DFT results

Calculations on Sn3GeSi2 [Imm2] with HSE06 hybrid DFT yield a formation energy of 0.14 eV/atom.
Calculations on CsKS [P4/nmm, no. 129] with PET-OMAD-S (machine-learned potential) yield a formation energy of -1.08 eV/atom.
Calculations on HfTa3C4 [Cmmm] with r2SCAN meta-GGA yield a formation energy of -0.86 eV/atom.
With HSE06 hybrid DFT, we obtain for ZrVCSi [P-3m1, no. 164] (remark: doubtful: it includes the strain energy of another functional's geometry) a formation energy of -0.68 eV/atom.
Calculations on AlB2-type YB₂ with MS-PBEl yield a formation energy of -0.58 eV/atom.
Calculations on Pd₈Si₃Ge [I4mm, no. 107] with HSE06 hybrid DFT yield a formation energy of -0.76 eV/atom.
With vdW-DF-C09, we obtain for AgAuIn₂Bi₂ [F222, no. 22] a formation energy of -0.01 eV/atom.
With r2SCAN meta-GGA, we obtain for Rb₂Cu₂HfS₄ [C222, no. 21] a formation energy of -1.26 eV/atom.
With r2SCAN meta-GGA, we obtain for MgPb₃Ga₄O₁₀ [P1, no. 1] a formation energy of -1.81 eV/atom.
Calculations on MgLaZnIn2 [I4mm] with r2SCAN meta-GGA yield a formation energy of -0.42 eV/atom.
With rSCAN, we obtain for CsKF2 [R-3m] (remark: doubtful: it includes the strain energy of another functional's geometry) a formation energy of -2.84 eV/atom.
Calculations on Al2GaSb3 [R3] with optB88-vdW yield a formation energy of -0.24 eV/atom.